DFT (r2SCAN) gives Hf on In's site next to Mg on Zn's site in InGaZnO4 (P2/m) (Ga and Zn ordered in rows, charge +1, on the In site with 6 O at 2.17 to 2.23 Å) (remark: such values missed their lab check) an initial-state O 1s binding-energy shift from the perfect crystal (one atom 1.2 Å from the defect's centre) of 0.09 eV, an initial-state O 1s binding-energy shift from the perfect crystal (one atom 1.4 Å from the defect's centre) of 0.22 eV, an initial-state O 1s binding-energy shift from the perfect crystal (mean over 2 atoms 2.7 Å from the defect's centre) of 0.25 eV, an initial-state O 1s binding-energy shift from the perfect crystal (mean over 2 atoms 3.0 Å from the defect's centre, the lower in value of 2 sorts there) of 0.04 eV, an initial-state O 1s binding-energy shift from the perfect crystal (one atom 3.0 Å from the defect's centre, the higher in value of 2 sorts there) of 0.24 eV and an initial-state O 1s binding-energy shift from the perfect crystal (one atom 3.2 Å from the defect's centre) of 0.22 eV.

transition-state theory on rev-vdW-DF2//r²SCAN+rVV10 predicts that the reaction O-H* + Mo(NMe2)4 → O-Mo(NMe2)3* + HNMe2 (Mo(NMe2)4 = tetrakis(dimethylamido)molybdenum) at a full inhibitor layer of (dimethylamino)trimethylsilane (bound by SiMe3(NMe2) + H* → SiC3H9* + C2H7N; 2.8 per nm²) on amorphous SiO2 with 4.1 OH per nm² (1.45 nm² cell, gas at 10 Pa) (remark: not checked against measurements; from a constrained structure, not a true saddle; one patch of a glass that a learned potential made; the slab has a lower form; with estimated vibrations) has a log10 of the net rate per site in s⁻¹, ignoring competing reactions (150 °C) of -33.2, a log10 of the net rate per site in s⁻¹, ignoring competing reactions (250 °C) of -27.8 and a log10 of the net rate per site in s⁻¹, ignoring competing reactions (350 °C) of -24.1.